Computed values

compound & space group & system & theory & remark & result \\
\hline
cubic CaCu$_{7}$O$_{12}$ & Im-3 & neutral O vacancy (V$_{\mathrm{O}}$), pure-element reservoirs, 40-atom supercell & HSE06 & doubtful: it includes the strain energy of another functional's geometry & formation enthalpy -0.22 eV \\
TiAuCuIn & F-43m & (110) surface, 9.0 Å film & HSE06 & - & calculated band gap 0.00 eV \\
trigonal RbInW$_{2}$O$_{8}$ & P-3m1 & vanadium replacing W, 1/6 substitution & PBEsol & - & total magnetization of the cell 1 μB; largest local magnetic moment (spin contribution) 0.373 μB \\
monoclinic Cu$_{4}$Pd$_{3}$In$_{3}$Sn$_{2}$ & Cm & - & r2SCAN & - & cell volume per atom 18.8 Å^3/atom \\
Sr$_{4}$Sb$_{2}$N & - & film, in (100) orientation,, around 10 Å in thickness, indices relative to the ordered structure's axes, outermost Sb exchanged for P & r2SCAN & - & work function φ 3.16 eV \\
orthorhombic Ca$_{2}$CdAs$_{2}$ & Cmc2$_{1}$ & neutral As vacancy (V$_{\mathrm{As}}$) (8-fold site), pure-element reservoirs, 30-atom supercell & PBEsol & - & formation enthalpy 2.90 eV \\
orthorhombic Sc$_{4}$IrAl$_{3}$ & Pmmm & neutral Ir antisite on the Sc site (Ir$_{\mathrm{Sc}}$) (next to 4 Al, 4 Ir and 6 Sc), simulation box of 32 atoms & r2SCAN-L & - & electronic density of states near the Fermi level (within about 0.4 eV) 0.459 states/eV per atom \\
Hf2ZrPd4Si4 & Immm & - & MS1 & doubtful: it includes the strain energy of another functional's geometry & enthalpy of formation -0.88 eV atom⁻¹ \\
orthorhombic In$_{2}$VO$_{5}$ & Cmcm & (001) surface plane, film thickness 15.4 Å & r2SCAN & - & ionisation energy 5.29 eV \\
tetragonal Cs$_{2}$TaOCl$_{5}$ & I4mm & neutral Cu in an interstitial position (Cu$_{\mathrm{i}}$), pure-element reservoirs, 36-atom supercell & PBEsol & - & formation enthalpy 1.77 eV \\
orthorhombic MnAu$_{14}$Ge & Amm2 & neutral Mn antisite on the Au site (Mn$_{\mathrm{Au}}$) (site 6 of 7), simulation box of 32 atoms & PBEsol & - & electronic density of states near the Fermi level (within about 0.4 eV) 0.392 states/eV per atom; spin polarization P close to the Fermi level -14.79 %; total magnetization of the cell 12.16 μB; largest local magnetic moment (spin contribution) 4.138 μB \\
orthorhombic MoIn$_{2}$SbO$_{8}$ & Cmmm & - & PBEsol+DMFT & not the ground state & maximum long-time d-shell magnetic moment in the paramagnetic phase 0.919 μB; max. instantaneous d moment 1.656 μB \\
Ta2CrS6 & P-31m & - & r2SCAN+D3(BJ) & - & enthalpy of formation -1.17 eV atom⁻¹ \\
Au$_{3}$Ag$_{4}$ & - & film, in (001) orientation,, approximately 12 Å thick, with Hg on the outermost Ag sites & HSE06 & - & calculated band gap 0.00 eV \\
Ti2ZnN & P63/mmc & (10-10) surface, 5.2 Å film & r2SCAN & - & average distance from each atom to its closest neighbor 2.131 angstrom; height difference between the highest and lowest nuclei in the film 5.329 angstrom; shortest interatomic distance 2.006 angstrom \\
Rh2Ni & P-3m1 & (10-10) surface, 6.8 Å film & MACE-MPA-0 (machine-learned potential) & - & γ$_{surf}$ 2.15 J m-2 \\
orthorhombic ScZnIn$_{2}$ & Cmcm & - & BEEF-vdW & - & electronic density of states near the Fermi level (within about 0.4 eV) 0.454 states/eV per atom \\
trigonal Sn$_{2}$PtS$_{3}$Se$_{3}$ & P3m1 & - & BEEF-vdW & - & enthalpy of formation -0.36 eV atom⁻¹ \\
cubic K$_{3}$CrH$_{6}$ & Fm-3m & - & r2SCAN & - & cell volume per atom 15.2 Å^3/atom \\
orthorhombic MnFe$_{2}$Co$_{8}$Ni & Cmm2 & - & PBEsol & doubtful & electronic density of states near the Fermi level (within about 0.4 eV) 1.240 states/eV per atom; spin polarization P close to the Fermi level -36.04 %; polycrystalline shear modulus in the Voigt-Reuss-Hill approximation 111.0 GPa; E$_{Hill}$ 283.3 GPa; largest local magnetic moment (spin contribution) 2.463 μB; polycrystalline Poisson's ratio ν (Hill average) 0.276 \\
hexagonal TiCu$_{3}$Al$_{2}$ & P6$_{3}$/mmc & Zn replacing Al (Zn$_{\mathrm{Al}}$), 1/12 substitution & r2SCAN & - & lattice parameter a 4.100 angstrom; c-axis lattice parameter 11.10 angstrom; ⟨d$_{NN}$⟩ (dopant site, 7-fold coordination) 2.514 angstrom; ΔV/V (per-atom volumes) -0.116 % \\
HfRhPtIn & - & film, in (100) orientation,, approximately 8 Å thick, with Pb on the outermost In sites & HSE06 & - & electronic density of states near the Fermi level (within about 0.2 eV) 0.558 states/eV per atom \\
monoclinic KBiO$_{2}$ & C2/c & Si replacing Bi (Si$_{\mathrm{Bi}}$), 1/8 substitution & PBEsol & doubtful: the moment doesn't fit the electron count, so bands are partly filled on this k-mesh & total magnetization of the cell 0.672 μB; largest local magnetic moment (spin contribution) 0.029 μB \\
cubic ScHfRhZn & F-43m & neutral Rh vacancy (V$_{\mathrm{Rh}}$), simulation box of 32 atoms & r2SCAN & - & mean outward NN displacement Δr around the defect -0.038 angstrom; maximum atomic displacement in the host lattice 0.062 angstrom \\
In2Si2O7 & Fd-3m & - & r2SCANh & - & calculated largest spacing between adjacent energy levels near the Fermi level 3.544 eV; calculated energy of the lowest unoccupied state relative to the highest occupied state 3.544 eV \\
monoclinic Bi$_{2}$SbAs$_{5}$Te$_{6}$ & Pm & - & MACE-MPA-0 (machine-learned potential) & - & enthalpy of formation -0.05 eV atom⁻¹ \\
InGa4P5 & R3m & neutral P vacancy (site 5 of 5), 30-atom cell, from the pure elements & HSE06 & doubtful: it includes the strain energy of another functional's geometry & formation enthalpy 3.65 eV \\
tetragonal Cu$_{2}$AlBSe$_{4}$ & I-4 & (100) surface plane, film thickness 13.4 Å & r2SCAN & - & EA 4.91 eV \\
monoclinic Hf$_{2}$Se$_{3}$ & C2/c & (010) surface plane, film thickness 22.3 Å & v2-sregTM & - & electronic density of states near the Fermi level (within about 0.2 eV) 0.499 states/eV per atom \\
Mn4RhCo3 & I4/mmm & (100) surface, 6.1 Å film & PBEsol & - & work function φ 4.78 eV \\
tetragonal NbGeAs & P4/nmm & - & PBEsol & - & cell volume per atom 16.6 Å^3/atom \\
RuRhPtAl3 & Amm2 & - & PBEsol & - & Debye temperature from elastic constants 471.0 K \\